Compound & Space group & Theory & Result \\
\hline
Ir2ZnSn & I4/mmm & r2SCAN & PDOS(E$_{F}$) of iridium 5d orbitals per eV per atom of Ir 0.32; PDOS(E$_{F}$) of zinc 3d orbitals per eV per atom of Zn 0.011; PDOS(E$_{F}$) of tin 5s orbitals per eV per atom of Sn 0.029; PDOS(E$_{F}$) of tin 5p orbitals per eV per atom of Sn 0.15 \\
Na6VF8 & Fm-3m & r²SCAN+U & E$_{form}$ -2.97 eV atom⁻¹ \\
KCu(HSeO$_{3}$)$_{2}$Br & #13 & r2SCAN & mean atomic volume 15.1 Å³/atom \\
Y$_{4}$MgRu$_{2}$Cu & #166 & r2SCAN & volume-specific absorption cross-section σ$_{abs}$/V of a small sphere in H₂O (400–700 nm) 18 μm²/μm³; volume-specific absorption cross-section σ$_{abs}$/V of a small sphere in H₂O (700–1350 nm) 7.0 μm²/μm³ \\